Simulation summary

## wurtzite AlN, complex of substitutional scandium on the aluminum site and substitutional lithium on the aluminum site, charge +1, spin 3/2, about Cs symmetry, nucleus: Sc with 4 N at 2.03 to 2.08 Å, part of the defect, 3.02 Å from the atom with the most spin
hybrid DFT (HSE06) results
remark: not checked against measurements
quadrupole coupling eQVzz/h of ⁴⁵Sc: -10.7 MHz
field-gradient asymmetry η: 0.28